Calculated properties

Calculations on the gas-phase reaction ZnH(OEt) → Zn + EtOH with PBE0-D3(BJ) (remark: not checked against measurements) yield an enthalpy change of the reaction at 298 K of 22.7 kJ mol⁻¹ and a ΔrS(298 K, 1 bar) of 101 J/(mol K). Calculations on the gas-phase ion-pair formation e⁻ + GeMeI2 → GeI2⁻ + CH3⁺ + e⁻ with B2GP-PLYP-D3(BJ)//ωB97X-D3(BJ) (remark: not checked against measurements) yield a reaction threshold energy from thermochemistry at 0 K of 9.34 eV. With PBE0-D4//rev-vdW-DF2, we obtain for solid In(acac)(Me)2 (molecular solid, P-1, 2 f.u. per primitive cell) (remark: the same calculation in rev-vdW-DF2 missed its lab check on differences between like compounds) a magnitude of the static lattice energy (vibrations neglected) of 92.3 kJ mol⁻¹, a sublimation enthalpy ΔH_sub at 298 K of 86.0 kJ mol⁻¹ and a D4 dispersion correction to the static sublimation energy of 84.6 kJ mol⁻¹. With harmonic transition-state theory on rev-vdW-DF2, we obtain for the reaction CH3NH* → CH3N* + H* on Ru/Si-terminated CsCl-type RuSi(110) (remark: this method missed its lab check on barriers) a 200 °C forward rate constant, log10(k/s⁻¹) of 4.9, a 300 °C forward rate constant, log10(k/s⁻¹) of 6.3, a 400 °C forward rate constant, log10(k/s⁻¹) of 7.3 and a log10 of the site-normalized backward rate constant in s⁻¹ at unit coverages, 300 °C of 3.3. With ωB97M-V//ωB97X-D3(BJ), we obtain for the electron-induced heterolytic cleavage RuOBr₃ → RuOBr₂⁺ + Br⁻ in the gas phase (remark: not checked against measurements) a reaction threshold energy from thermochemistry at 0 K of 8.05 eV. With r2SCAN on r2SCAN+rVV10 geometries, we obtain for a surface N atom (bonded to H and Si, and to C of the adsorbate; 0.3 Å below the adsorbate-free surface's top heavy atom) beside reacted RuCpEt(CO)2 (inserted into a surface Si-N bond) on amorphous Si₃N₄ surface with 4.3 NH₂ and 4.3 NH groups per nm² (coverage = 0.86/nm2) (remark: one small patch, and a learned potential made the glass; the surface is metastable, as it has a lower form; other products may be lower) a ground-state Bader charge of N of -1.59 e and a Bader charge of N with the core hole (hole charge included) of -1.42 e. With r2SCAN+rVV10, we obtain for a surface Si atom (bonded to 3 Co and 2 Si, and to N of the adsorbate; 0.1 Å above the adsorbate-free surface's top heavy atom) beside reacted SiH3(NMe2) (split into C2H8NSi (on Co and Si) and H (on Co and Si)) on clean CoSi₂(111) surface with Si–Co–Si trilayer termination (coverage = 0.91/nm2) (remark: other products may be lower) a distance from Si to its nearest bonded Co neighbour of 2.27 Å, a longest Si–Co bond of 2.31 Å, a min. Si-Si bond distance of 2.59 Å, a longest Si–Si bond of 2.60 Å and a bond length between surface Si and adsorbate N of 1.94 Å. Calculations on an H atom (neighbours In at 1.80 Å (which has 4 O); nearest O at 2.52 and 2.69 Å) at an O vacancy holding one H (charge +1; as H on metal; the missing O was bonded to 3 In and 1 Zn; nearest metals In at 1.9 Å, In at 2.5 Å, Zn at 2.6 Å, In at 2.7 Å and In at 3.3 Å) in amorphous InGaZnO_x (In/Ga/Zn molar ratio 2/1/1) with HSE06 on r2SCAN geometries (remark: such values missed their lab check, which had only other elements; a learned potential made the glass; includes a lasting rearrangement of the glass) yield a ²H quadrupole coupling constant C_Q of 0.044 MHz and a quadrupole asymmetry parameter η of 0.41. With DFT-LDA, we obtain for ZrO₂:Ti (6.25 cat%) in the monoclinic P21/c phase (lattice-matched to the polar phase's (001) plane under +2% biaxial strain, own minimum-energy orientation, cation disorder from a single Zr₃₀Ti₂O₆₄ SQS) (remark: not checked against measurements) a smallest pseudocubic lattice constant of 5.090 Å, a median of the three pseudocubic lattice parameters of 5.095 Å and a pseudocubic long-axis length of 5.305 Å. Calculations on an O atom (bonded to 4 In; 2.85 Å from the defect) at interstitial H (charge -1; as a hydroxyl; nearest metals In at 2.6 Å, Zn at 2.7 Å, In at 2.7 Å, In at 2.7 Å and Zn at 2.8 Å) in a-In-Zn-O (cation ratio In:Zn = 2:1) with r2SCAN meta-GGA (remark: not checked against measurements; a learned potential made the glass; it may ionize in a larger cell; metals trap two of the electrons, and in HSE06 such forms are almost never as stable as charge +1; without the cell's charged background, about 0.2 eV higher per unit of positive charge; with the core hole its sign may differ) yield an initial-state ΔBE(O 1s) vs. the O mean in the defect-free film of -0.32 eV and an initial-state O 1s core-level binding energy shift relative to the same atom in the defect-free structure of -0.20 eV. With ωB97X-D3(BJ), we obtain for gaseous RhCl(OH)⁺ (triplet, cation of: chloro(hydroxo)rhodium) a distance between the rhodium and chlorine atoms of 2.129 Å, a distance between the rhodium and oxygen atoms of 1.789 Å and a Cl-Rh-O bond angle of 97 °. Calculations on the reaction SiH2Cl* → SiHCl* + H* (decomposition of an adsorbed fragment; the group's H moves to a surface Si atom that is three or more bonds from its site, and its Si atom bonds to a surface Si atom that is two bonds from its site) at the two atoms of one dimer (Si-SiH2Cl and Si-Cl) on otherwise clean Si(001)-2×1 (2.36 nm² cell) with HSE06-D3(BJ)//r2SCAN+rVV10 (remark: r2SCAN+rVV10 missed its lab check on barriers; a bare dimer is flat rather than buckled in some state; a spin crossing wasn't calculated) yield a reaction barrier of 1.04 eV and an Ea,rev of 1.57 eV. With r2SCAN+rVV10, we obtain for SiBr₄(ads) on bare α-phase Al₂O₃(0001) (molecularly adsorbed at 0.73 per nm²) (remark: at best metastable, as a reacted form is lower in r2SCAN+rVV10) a total Bader charge summed over the adsorbate atoms, net of nuclear charge of 0.02 e and a vacuum energy level shift on adsorption of -0.61 eV. Calculations on an In atom (bonded to 6 O; 3.74 Å from the defect) at an O vacancy (charge +2; the missing O was bonded to 2 In and 2 Zn; nearest metals In at 2.0 Å, Zn at 2.5 Å, In at 2.6 Å, Zn at 3.1 Å and Zn at 3.3 Å) in InGaZnO₄ (amorphous, low density, 5.53 g/cm³) with r2SCAN meta-GGA (remark: such values missed their lab check, which had only other elements; a learned potential made the glass; includes a lasting rearrangement of the glass) yield a C_Q (e²qQ/h) of ¹¹⁵In of 208 MHz and a quadrupole asymmetry parameter η of 0.39. With r2SCAN+rVV10, we obtain for EtI adsorbed on bare monoclinic WO3(001) (molecularly adsorbed at 0.92 per nm²) a total Bader charge summed over the adsorbate atoms, net of nuclear charge of 0.15 e and a vacuum energy level shift on adsorption of -0.65 eV. With B2GP-PLYP-D3(BJ)//ωB97X-D3(BJ), we obtain for the gas-phase dissociative electron attachment e⁻ + OMCTS → C8H23O4Si4 (SMILES [CH2][Si]1(C)O[Si](C)(C)O[Si](C)(C)O[Si](C)(C)O1) + H⁻ (parent molecule: octamethylcyclotetrasiloxane) (remark: not checked against measurements) a reaction threshold energy from thermochemistry at 0 K of 3.74 eV. Calculations on surface-bound TaF₅ on aluminum-terminated Al₃Ta(110) with optB88-vdW//rev-vdW-DF2 (remark: the same calculation in rev-vdW-DF2 missed its lab check on binding energies) yield an adsorption free energy in the harmonic approximation at 200 °C and 10 Pa of -0.92 eV, an adsorption free energy in the harmonic approximation at 300 °C and 10 Pa of -0.63 eV and an adsorption free energy in the harmonic approximation at 400 °C and 10 Pa of -0.35 eV. Calculations on O₂ substituting for Se in freestanding monolayer 2H-WSe₂ with rev-vdW-DF2 (remark: such values missed their lab check) yield an acceptor level (0/−) above Ev of 1.85 eV, an acceptor level (0/−) below Ec of -0.25 eV and an ε(0/-1) vs. vacuum of -3.47 eV. With scalar-relativistic r2SCAN, we obtain for the Li–Ta pair (neutral atoms, isolated) (lowest electronic state found, relative to the separated-atom limit) (remark: not checked against measurements; lacks spin-orbit coupling, which matters here) an energy relative to the separated atoms at R = 0.7 Å of 121.6 eV, an energy relative to the separated atoms at R = 0.8 Å of 75.47 eV, an energy relative to the separated atoms at R = 0.9 Å of 47.47 eV, an energy relative to the separated atoms at R = 1 Å of 30.03 eV, an energy relative to the separated atoms at R = 1.1 Å of 19.16 eV and an energy relative to the separated atoms at R = 1.2 Å of 12.44 eV. Calculations on hydrogen at an interstitial site (Hᵢ) in zircon-type HfSiO₄ (charge +1, C1 symmetry, local vibrational mode: the 2nd highest of 4, a bend or wag of H across its bond to O) with r2SCAN meta-GGA yield a ¹⁶O → ¹⁸O isotope shift of the harmonic frequency for an O atom 1.00 Å from the defect H atom of -3.2 cm⁻¹. Calculations on the Ti–Hg pair (neutral atoms, isolated) (lowest-energy electronic solution found) with scalar-relativistic r2SCAN yield a highest occupied molecular orbital (HOMO) energy at r = 0.3 Å of -5.39 eV, a highest occupied molecular orbital (HOMO) energy at r = 0.35 Å of -5.18 eV, a highest occupied molecular orbital (HOMO) energy at r = 0.4 Å of -3.34 eV, a highest occupied molecular orbital (HOMO) energy at r = 0.45 Å of -3.18 eV, a highest occupied molecular orbital (HOMO) energy at r = 0.5 Å of -3.23 eV and a highest occupied molecular orbital (HOMO) energy at r = 0.6 Å of -3.80 eV. Calculations on the ligand transfer F* + SiCl2(CH3)2 → Cl* + SiFCl(CH3)2, which hands Cl to a top Hf atom (originally bonded to 6 F) on amorphous HfF₄ (surface area of 1.39 nm² per cell) with r2SCAN+rVV10 (remark: this method missed its lab check on barriers; one site of one small amorphous model) yield an activation barrier relative to the adsorbed state of 0.64 eV, an energy of the transition state relative to the isolated reactants of -0.14 eV, an energy barrier of the back reaction from the adsorbed products of 0.90 eV and a max_(i<j) (Ej − Ei) along the reaction path, including desorption of 0.75 eV. Calculations on o-ZrO₂ (Pca2₁, polar) with 6.25% of O sites vacant and uncompensated (unstrained Zr₃₂O₆₀ supercell) with r2SCAN+rVV10 yield a mean Born effective charge on Zr atoms of 5.20 e and a mean Born effective charge on O atoms of -2.77 e. Calculations on the band of the skeletal bend at Al bonded to four N (mixed with the antisymmetric Al-N stretch of N bonded to three Al and Si; skeletal bend at Si bonded to three C and N; the lower in wavenumber of 2 such; one mode per cell) at the reacting site after the step SiMe3(NMe2) → SiMe3* + NMe2* on bare AlN(10-10) (0.9 nm² cell) with r2SCAN+rVV10 (remark: the product may have lower forms) yield a harmonic wavenumber of 610 cm⁻¹.